When the SrMo5O8 (010) surface (space group P21/c) is calculated with r2SCAN, the specific surface energy is 1.25 J/m².

When the (130) surface of Zr4CuO2 (space group Cmcm) is calculated with r2SCAN, the specific surface energy is 1.62 J/m².

When the Ta2VO6 (110) surface (space group P42/mnm) is calculated with r2SCAN, the specific surface energy is 1.15 J/m².

We ran r2SCAN on the TlLaF4 (101) surface (space group P4/mmm) and found that its specific surface energy is 0.33 J/m².

When the (001) surface of RbAlSi3O8 (space group P-1) is calculated with r2SCAN, the specific surface energy is 1.19 J/m².

When the K4Ta3NbO12 (10-14) surface (space group R-3m) is calculated with r2SCAN, the specific surface energy is 0.93 J/m².

When the Li2ZnS2 (0001) surface (space group P3m1) is calculated with r²SCAN+rVV10, the specific surface energy is 0.44 J/m².

We ran r²SCAN+rVV10 on the Ga4Sb3P (100) surface (space group P-43m) and found that its specific surface energy is 0.84 J/m².

When the CdGa4P4S (11-23) surface (space group R3m) is calculated with r²SCAN+rVV10 (remark: may be polar), the specific surface energy is 1.12 J/m².

When the (001) surface of SrLaNiRuO6 (space group Pc) is calculated with r2SCAN (remark: may be polar), the specific surface energy is 1.46 J/m².

We ran r2SCAN on the (010) surface of BaGa2O4 (space group P21/m) and found that its specific surface energy is 0.57 J/m².

We ran r2SCAN on the (111) facet of Sr2CeO4 (distrontium cerium oxide) (space group Pbam) and found that its specific surface energy is 0.90 J/m².

We ran r2SCAN on the B27 titanium monosilicide (001) surface and found that its specific surface energy is 2.00 J/m².

When the (20-21) surface of CaCu5-type LaNi5 (space group P6/mmm) is calculated with r2SCAN, the specific surface energy is 1.85 J/m².

We ran r2SCAN on the (011) surface of α-CdSO4 (space group Pmn21) and found that its specific surface energy is 0.36 J/m².

When the (210) surface of Pd2InAs (space group P21/c) is calculated with r2SCAN, the specific surface energy is 0.92 J/m².